Computed values

[PET-MAD-S 1.6 (machine-learned potential)] Ga2C3N6 in R-3c, No. 167: cell volume per atom = 11 Å3/atom
[HSE06@PBE] GaIn2Al3Te2Se4, nanosheet (remark: doubtful): ionization potential = 6.2 eV
[PBEsol] MnNaP (100) surface in P4/nmm, No. 129, 11.1 Å thick film: density of electronic states g(E) within roughly 0.2 eV on either side of the Fermi level = 0.557 states/eV per atom, spin polarization around the Fermi energy = -41.43 %, largest local magnetic moment (spin contribution) = 2.508 μ_B
[PBEsol] CsCl-type CoBe (110) surface, 7.3 Å thick film: work function = 5.0 eV
[PBEsol] Mg2CaSb2 in P-3m1, No. 164, point defect Ge_Sb, with 16.7% germanium: calculated largest Eg near the Fermi energy = 0.489 eV, calculated energy gap between occupied and unoccupied states = 0.000 eV
[PBE] CrMo3N4 in P-6m2, No. 187, point defect Mn_Mo (site 2 of 2), sublattice concentration 1/12: density of electronic states g(E) within roughly 0.4 eV on either side of the Fermi level = 0.547 states/eV per atom, spin polarization around the Fermi energy = 1.48 %, net spin magnetisation per cell = 2.408 μ_B, largest local magnetic moment (spin contribution) = 2.329 μ_B
[HSE06@PBE] Bi3SbTe6 in Pm, No. 6: calculated energy gap = 0.4 eV
[optB88-vdW+U] HfTa2TiO8 in Cmm2: density of electronic states g(E) within roughly 0.4 eV on either side of the Fermi level = 0.306 states/eV per atom, spin polarization around the Fermi energy = 33.43 %, largest local magnetic moment (spin contribution) = 1.035 μ_B
[r2SCAN] PtRu3 (100) surface in Imm2, No. 44, 8.1 Å thick film: density of electronic states g(E) within roughly 0.2 eV on either side of the Fermi level = 1.407 states/eV per atom
[PBEsol] AlB2-type TiB2 in P6/mmm: product of resistivity and electron mean free path along the c direction = 27.58 10⁻¹⁶ Ω m²
[rev-vdW-DF2] CoNiSi4 in R-3m, (11-20) surface, 5.7 Å film: calculated energy gap = 0.0 eV
[PBE] Na2SeO4 (010) surface in Fddd, No. 70, 7.8 Å thick film: calculated smallest direct gap = 3.188 eV